Computed values

formula  space group  functional  computed band gap [eV]
C₁₆H₆N₄O₄  P2₁  HSE  1.94
Al₃Mg₃PtSn₂  P-62m  r²SCAN  0.00
AsO₆Pd₂  P4₂/mnm  HSE  0.00
AgGeF6  C2/m  r2SCAN+rVV10  0.69
RbCrP2S7  C2  r²SCAN  2.16
BaCu₂Ge  P6₃/mmc  HSE  0.00
Ir₄P₂SnSr  P4/mmm  HSE  0.00
dicesium hexachloroplutonate  P-3m1  r2SCAN+U  1.59